Simulation summary

According to ωB97M-V/SMD//B3LYP-D4, the aqueous cleavage of the Si-N bond of the silicon oxynitride cluster model Si(OSiH₃)₃-NHSiH₃ by OH⁻ with N(CH₃)₄⁺ (3 further explicit waters, etchant at 1 mol/L, its parts already together, associative path) (remark: this method missed its lab check; the change with temperature is unreliable; ωB97M-V's Si-N barriers are far below those from measured etch rates) has a Gibbs energy barrier at 80 °C (largest rise from the reactants or any minimum reached first) of 53.0 kJ/mol and a log10 of the Eyring rate per bond in s⁻¹ (80 °C, 1 mol/L of preassociated etchant) of 5.0.